Simulation summary

HSE06 gives sodium strontium gadolinium telluride (NaSr2GdTe4) [I4/mmm] an E_f of -1.70 eV atom⁻¹.